PBEsol predicts that LiSrMgSiN₃ [C2/m, no. 12] has a mean separation ⟨d⟩ between strontium and its 4 closest neighbors of 2.627 angstrom.